Calculated properties

Calculations on Pt diffusing by the vacancy mechanism in vanadium nitride (P-6m2) (substituting for V, as a complex with a vacant V site) with r2SCAN meta-GGA (remark: a structure wasn't relaxed in its final electronic state) yield a Bader charge of Pt (at the transition state) of 0.54 e, a magnetic moment of Pt (at the transition state) of 0.01 μB, a relaxation volume (at the transition state) of 6.3 Å³, a shortest Pt-N distance (at the transition state) of 2.01 Å and a shortest Pt-V distance (at the transition state) of 2.53 Å. With TASK on r2SCAN+rVV10 geometries, we obtain for Te-doped 2H-WSe2 (P63/mmc, 6.25% of Se sites substituted, 2.0×10²¹ cm⁻³) (non-SOC calculation, bulk layered phase, ordered array of charge-neutral dopants, undoped lattice constants from r2SCAN+rVV10) (remark: not checked against measurements) a shift of the valence band edge on doping (aligned at the host's cores) of 0.022 eV, a spectral weight kept by the valence band edge of 98 %, a share of the valence band edge on Te of 1.3 %, a shift of the conduction band edge on doping (aligned at the host's cores) of -0.038 eV, a spectral weight kept by the conduction band edge of 98 % and a share of the conduction band edge on Te of 4.4 %.